O-vacancy defect near the interface of an amorphous HfO<sub>2</sub> film on amorphous InGaZn<sub>4</sub>O<sub>7</sub>, layer: amorphous InGaZn<sub>4</sub>O<sub>7</sub>, distance from interface 2: 2.0 Å, bonded atoms: 1 Ga + 1 In + 2 Zn by hybrid DFT (HSE06) (remark: one site in one model; a metastable level; the glass itself may hold the carrier; includes a wider rearrangement of the stack; not converged with the cell's size; this method missed its lab check) → transition level above valence band of amorphous InGaZn4O7 (+1/0) 1.93 eV, transition level below conduction band of amorphous InGaZn4O7 (+1/0) 0.54 eV, transition level above valence band of amorphous HfO2 (+1/0) 1.95 eV, transition level below conduction band of amorphous HfO2 (+1/0) 3.60 eV
O-vacancy defect near the interface of an amorphous Al<sub>2</sub>O<sub>3</sub> film on amorphous InGaZn<sub>4</sub>O<sub>7</sub>, 3-coordinated site (all Al) in amorphous Al<sub>2</sub>O<sub>3</sub>, 3.0 Å away from interface 2 by TASK (remark: one site in one model; one charge is only metastable; includes a wider rearrangement of the stack; not converged with the cell's size; a lower structure may be missing; the same calculation in HSE06 missed its lab check) → transition level above valence band of amorphous InGaZn4O7 (+2/+1) 2.97 eV, transition level above valence band of amorphous InGaZn4O7 (+2/0) 2.39 eV